First-principles data

When YNi2Al (Pmma) is calculated with r2SCAN, the unscreened free-electron (Drude) plasma energy is 4.12 eV, the smallest principal Drude plasma energy ħω_p is 3.66 eV, the energy of the lowest plasmon mode is 13.52 eV, the −ε′/ε″ (633 nm) is 0.42, the total solar absorptance of an opaque surface is 37 % and the visible transmittance T_vis at a film thickness of 10 nm is 28 %. When Sc4BBr2Cl3 (C2/m, No. 12) is calculated with r2SCAN, the real part of the relative permittivity at 633 nm is 5.2 and the imaginary permittivity ε″ at 633 nm is 7.9.